DFT results

dissociation of adsorbed CH3NH2 into adsorbed CH3NH and H on the Hf/N-terminated HfN(100) surface by optB88-vdW//rev-vdW-DF2 (remark: not checked against measurements; the program warned about an electronic state) → reaction energy at infinite separation of the adsorbed species -0.50 eV
reaction Ru(cymene)* → Ru* + cymene* on Ru(0001), cymene: p-cymene by r2SCAN+rVV10//rev-vdW-DF2 (remark: the same calculation in rev-vdW-DF2 missed its lab check; the saddle has no imaginary mode on a rigid slab) → E_TS − E_IS, with the adsorbed reactant as initial state 0.72 eV
acid hydrolysis of the Si-O bond in SiF3-OB(OH)2 (a borosilicate glass cluster model) with H3O⁺ in aqueous solution, 3 added explicit waters, c(etchant) = 1 mol/L, along the associative path by r2SCAN-D4/SMD//B3LYP-D4 (remark: this method missed its lab check; a lower path may exist; probably too high, as the hydronium must stay beside the bond) → Gibbs energy of activation at 25 °C taken as the largest increase from the reactants or any preceding minimum 64.6 kJ/mol, log₁₀(k_TST/s⁻¹) per bond (25 °C, [etchant] = 1 M) 1.5
the reaction MoO2(HBr)(NH2)* → MoO2(NH2)* + HBr* on Mo/N-terminated β-Mo2N(001) by r2SCAN+rVV10//rev-vdW-DF2 (remark: this method puts whole depositions too far uphill) → reaction energy at infinite separation of the adsorbed species -0.07 eV